First-principles data

the second intermediate in the aqueous cleavage of the B-O bond of B(OH)2-OSi(OH)3 (a cluster model of borosilicate glass) by HF2⁻ with NH4⁺ (3 further explicit waters, etchant at 1 mol/L, its parts already together, associative path; at this point: adduct) was studied in B3LYP-D4/C-PCM, where its interatomic distance r(B-O) for the bond to the departing group equals 1.621 Å, its new B–F bond length equals 1.414 Å and its angle of the new bond relative to the bond to the leaving group equals 103 degrees.

the gas-phase reaction HfCl3(NHMe) → HfCl3 + NHMe was studied in ωB97M-V//PBE0-D3(BJ) (remark: not checked against measurements), where its bond dissociation enthalpy at 298 K equals 419.3 kJ mol⁻¹, its Gibbs free energy of reaction at 298 K and 1 bar equals 370 kJ mol⁻¹, its Gibbs free energy of reaction at 500 K and 1 bar equals 335 kJ mol⁻¹ and its Gibbs free energy of reaction at 700 K and 1 bar equals 302 kJ mol⁻¹.

the OH adsorbate layer on the Si termination of HfSi(210) (axis convention b < c < a) (surface cell area 1.07 nm²) was studied in optB88-vdW//rev-vdW-DF2 (remark: not checked against measurements; lies above a mixture of thinner and denser layers in rev-vdW-DF2), where its E_f per adsorbate at 5.6 nm⁻² (average, referenced to H₂O(g) and H₂(g)) equals -1.23 eV and its E_f per adsorbate at 11.2 nm⁻² (average, referenced to H₂O(g) and H₂(g)) equals -1.03 eV.

the reaction Al(C2H5)3F* → Al(C2H5)3* + F* on Al-terminated Al3Ta(110) was studied in harmonic transition-state theory on optB88-vdW//rev-vdW-DF2 (remark: the same calculation in rev-vdW-DF2 missed its lab check on barriers; only an estimate, as no saddle converged), where its log10 of the forward rate coefficient in s⁻¹ at 200 °C equals 3.4, its log10 of the forward rate coefficient in s⁻¹ at 300 °C equals 5.2, its log10 of the forward rate coefficient in s⁻¹ at 400 °C equals 6.4 and its log10 of the reverse rate constant in s⁻¹ at 300 °C, per site at unit coverages equals 8.6.